Calculated properties

* bare (0001) face of ruthenium, reaction [C2H3N3]* + Ru(tmm)(CO)3 → [C2H3N3]Ru(tmm)(CO)2* + CO (Ru(tmm)(CO)3 = tricarbonyl(trimethylenemethane)ruthenium) at a full inhibitor layer of 1,2,4-triazole (bound by triazole → C2H3N3*; 3.8 per nm²), 10 Pa gas pressure, 1.57 nm² cell: transition-state theory on r²SCAN+rVV10 (remark: not checked against measurements; from a constrained structure, not a true saddle; with estimated vibrations) log10(A / s⁻¹) for the reaction from the adsorbed state at 250 °C 12.5, log10 of the forward rate constant from the adsorbed state (s⁻¹) at 250 °C -2.3
* bare (110) face of tungsten, reaction HfCp(NMe2)3 → Hf(C5H5)(NMe2)2* + NMe2* (HfCp(NMe2)3 = (cyclopentadienyl)tris(dimethylamido)hafnium) at a full inhibitor layer of diethyl sulfide (bound by Et2S → C2H5S* + C2H5*; 2.7 per nm²), 10 Pa gas pressure, 1.48 nm² cell: transition-state theory on r²SCAN+rVV10 (remark: not checked against measurements; from a constrained structure, not a true saddle; the inhibitors move aside, over an unknown barrier; with estimated vibrations) log10(A / s⁻¹) for the reaction from the adsorbed state at 250 °C 8.2, log10 of the forward rate constant from the adsorbed state (s⁻¹) at 250 °C -16.7
* amorphous SiO2 with 4.1 OH per nm², reaction O-[C4H12NSi]* + HfI4 → O-HfI3* + [C4H12NSi]I at a full inhibitor layer of bis(dimethylamino)dimethylsilane (bound by SiMe2(NMe2)2 + H* → SiC4H12N* + C2H7N; 2.1 per nm²), less one molecule per cell,, 1.45 nm² cell, gas at 10 Pa: transition-state theory on r²SCAN+rVV10 (remark: not checked against measurements; one patch of a glass that a learned potential made; the reference layer relaxed to a lower form; the slab has a lower form; with estimated vibrations) log10(A / s⁻¹) for the reaction from the adsorbed state at 250 °C 13.1, log10 of the forward rate constant from the adsorbed state (s⁻¹) at 250 °C -4.1
* bare Cu(111), reaction RuCpEt(CO)2 → C9H9O2Ru* + H* (by C-H scission; RuCpEt(CO)2 = dicarbonyl(cyclopentadienyl)(ethyl)ruthenium), 0.88 nm² cell, gas at 10 Pa: transition-state theory on r²SCAN+rVV10 (remark: this method missed its lab check on sticking probabilities; a lower path may exist; with estimated vibrations) log10(A / s⁻¹) for the reaction from the adsorbed state at 250 °C 11.6, log10 of the forward rate constant from the adsorbed state (s⁻¹) at 250 °C 0.9
* a-Si3N4 with 4.3 NH2/nm² and 4.3 NH/nm², reaction Ru(cymene)(chd) → Ru(cymene)* + chd (Ru(cymene)(chd) = (1,3-cyclohexadiene)(p-cymene)ruthenium), 10 Pa gas pressure, 1.16 nm² cell: transition-state theory on r²SCAN+rVV10 (remark: this method missed its lab check on sticking probabilities; a lower path may exist; its edge-sharing tetrahedra may be unusually reactive; one patch of a glass that a learned potential made; the slab has a lower form; with estimated vibrations) log10(A / s⁻¹) for the reaction from the adsorbed state at 250 °C 13.6, log10 of the forward rate constant from the adsorbed state (s⁻¹) at 250 °C -15.1
* a-Al2O3 with an OH site density of 7.2 sites/nm², reaction Mo(cht)(CO)3 → Mo(cht)(CO)2* + CO (Mo(cht)(CO)3 = tricarbonyl(cycloheptatriene)molybdenum) at a full inhibitor layer of acetic acid (bound by AcOH + OH* → C2H3O2* + H2O; 5.4 per nm²), less one molecule per cell,, 10 Pa gas pressure, 1.11 nm² cell: transition-state theory on r²SCAN+rVV10 (remark: not checked against measurements; a spectator ligand has slipped on or left its metal; one patch of a glass that a learned potential made; the reference layer relaxed to a lower form; the slab has a lower form; with estimated vibrations) log10(A / s⁻¹) for the reaction from the adsorbed state at 250 °C 11.8, log10 of the forward rate constant from the adsorbed state (s⁻¹) at 250 °C -13.0
* a-HfO2 with an OH site density of 6.7 sites/nm², reaction O-H* + HfCp(NMe2)3 → O-Hf(C5H5)(NMe2)2* + HNMe2 (HfCp(NMe2)3 = (cyclopentadienyl)tris(dimethylamido)hafnium) at a full inhibitor layer of hexanethiol (bound by HexSH + OH* → C6H13S* + H2O; 4.2 per nm²), less one molecule per cell,, 10 Pa gas pressure, 1.19 nm² cell: transition-state theory on r²SCAN+rVV10 (remark: not checked against measurements; a surface atom is drawn up, over an unknown barrier; an unconfirmed saddle; one patch of a glass that a learned potential made; with estimated vibrations) log10(A / s⁻¹) for the reaction from the adsorbed state at 250 °C 8.1, log10 of the forward rate constant from the adsorbed state (s⁻¹) at 250 °C -10.0